{"formula": "wurtzite AlN(0001) film sandwiched between Ti-terminated TiN(111) electrodes under short-circuit conditions", "case": "8 cation planes thick, rock-salt TiN strained to fit the film, abrupt single-domain model, with 1/3 N removed for each outermost cation at its top interface, polarized toward the top interface", "xc": "LDA on r2SCAN+rVV10 geometries", "remark": "not checked against measurements; includes any change in the interface's reconstruction", "energy change from the stoichiometric interface (relative to N2 at 0 K, uncorrected) [eV per N removed]": 4.13}